First-principles data

Sr<sub>2</sub>NbN<sub>3</sub> in C2/c, Hf substituting for Nb (HfNb), 1 out of 4 by B1WC → calculated max. energy gap near E<sub>F</sub> 2.158 eV, calculated ε(lowest unoccupied) − ε(highest occupied) 1.119 eV, total magnetization of the cell 1 Bohr magnetons, largest local spin magnetic moment μ<sub>spin</sub> 0.452 Bohr magnetons
TiV2Se6, neutral V vacancy in a sheet, 27-atom cell by HISS (remark: doubtful: this k-mesh is coarse for a metal) → E<sub>vac</sub> − E<sub>F</sub> 6.05 eV
Ca<sub>2</sub>MgAg<sub>3</sub> in P-3m1, Na substituting for Ca (NaCa) (site 2 of 3), 1 out of 12 by DFT (PBEsol) → near-Fermi-level density of states (DOS, window half-width ≈ 0.4 eV) 0.501 states/eV per atom
ZrSnS4, neutral Zr vacancy in a sheet, 36-atom cell, from the pure elements by r2SCAN+D3(BJ)-ATM → E<sub>f</sub> 7.36 eV
Y5Bi4Se in I4/m, (100) surface, 4.8 Å film by r2SCAN meta-GGA → average nearest-neighbor distance ⟨d<sub>NN</sub>⟩ 2.981 Å, film thickness t from the outermost nuclear positions 4.613 Å, shortest interatomic distance d<sub>min</sub> 2.908 Å
Zr<sub>3</sub>NbC<sub>2</sub>N<sub>2</sub> in P-6m2, Sb substituting for Nb (SbNb), 1 out of 4 by r2SCAN meta-GGA → substitution energy E<sub>sub</sub> 6.96 eV
WRu<sub>2</sub>Zn(110) surface in P4/mmm, 8.6 Å thick film by HSE06 hybrid DFT → E<sub>vac</sub> − E<sub>F</sub> 4.95 eV
MgLaPd2Ga in I-4m2, Ca substituting for La, 1 in 5 by r2SCAN meta-GGA → substitution energy E<sub>sub</sub> 0.41 eV
TaWS<sub>3</sub>Te in Cm, 2D sheet, 1-layer-thick film by DFT-LDA → near-Fermi-level density of states (DOS, window half-width ≈ 0.2 eV) 0.561 states/eV per atom
CaPtAl, (100) slab, thickness of about 7 Å, with substitution of the outermost Al by Sn by DFT (PBEsol) → near-Fermi-level density of states (DOS, window half-width ≈ 0.2 eV) 0.470 states/eV per atom
Rh<sub>2</sub>In<sub>3</sub>(0001) surface in P-3m1, 5.5 Å thick film by r2SCAN meta-GGA → E<sub>vac</sub> − E<sub>F</sub> 4.51 eV
Co<sub>2</sub>AlSi<sub>2</sub> in P-3m1, In substituting for Co (InCo), 1 out of 12 by r2SCAN meta-GGA → cell parameter a 3.968 Å, unit cell dimension c 4.630 Å, average distance from the impurity site to the 11 nearest atoms 2.681 Å, atomic volume change ΔΩ/Ω<sub>0</sub> 4.903 %
Sc<sub>2</sub>In<sub>2</sub>GaN<sub>5</sub>(100) surface in C2/m, 9.2 Å thick film by BLYP → E<sub>vac</sub> − E<sub>F</sub> 4.59 eV
Pt2Co4NiAl7 in Pm by DFT (PBEsol) → net magnetization 0.16 μB per atom
VW<sub>2</sub>B<sub>2</sub> in P4/mbm, Sn substituting for vanadium (Sn<sub>V</sub>), 1 out of 6 by r2SCAN meta-GGA → cell parameter a 5.917 Å, unit cell dimension c 3.149 Å, average distance from the impurity site to the 4 nearest atoms 2.473 Å, atomic volume change ΔΩ/Ω<sub>0</sub> 1.976 %
MgZr in P4/nmm, (001) surface, 9.5 Å film by vdW-DF3-opt1 (remark: doubtful: it includes the strain energy of another functional's geometry) → γ<sub>surf</sub> 0.93 J/m²
Y<sub>6</sub>P<sub>5</sub>As in C2/m by r2SCAN+D3(BJ)-ATM → near-Fermi-level density of states (DOS, window half-width ≈ 0.4 eV) 0.077 states/eV per atom
ZrPd2Zn2 in P4/mbm, (100) surface, 11.0 Å film by DFT (PBEsol) → γ<sub>surf</sub> 1.81 J/m²
TlNiGaF<sub>6</sub> in P312 by DFT (PBEsol) → largest local spin magnetic moment μ<sub>spin</sub> 1.671 Bohr magnetons
MgAg2GeS4 in I-4, (100) surface, 14.1 Å film by HSE06 hybrid DFT → calculated E<sub>gap</sub> 2.23 eV
In<sub>2</sub>Ga<sub>2</sub>STe<sub>5</sub>(010) surface in Cm, 6.2 Å thick film by HSE06 hybrid DFT (remark: doubtful: the cells may differ in a second way, such as a distortion that only some of them made, so their differences needn't come from the stated change) → γ<sub>surf</sub> 0.28 J/m²
Hg<sub>2</sub>ZnTe<sub>3</sub> in P3m1 by HSE06 hybrid DFT → calculated max. energy gap near E<sub>F</sub> 0.455 eV, calculated ε(lowest unoccupied) − ε(highest occupied) 0.455 eV
Y<sub>6</sub>Sb<sub>2</sub>As<sub>3</sub>Te in P-1, Mo substituting for Sb (MoSb), 1 out of 6 by r2SCAN meta-GGA (remark: doubtful) → total magnetization of the cell 2.842 Bohr magnetons
LiIrBi2O6 in R3, neutral O vacancy (next to 1 Ir), 30-atom cell by HISS → near-Fermi-level density of states (DOS, window half-width ≈ 0.4 eV) 0.188 states/eV per atom